DFT results

We ran DFT (PBEsol) on orthorhombic NbCr5 in Cmmm and found that its ΔEf is 0.08 eV atom⁻¹. When LiTiRhSn in F-43m is calculated with hybrid DFT (HSE06), the cell volume per atom is 15.1 Å^3/atom.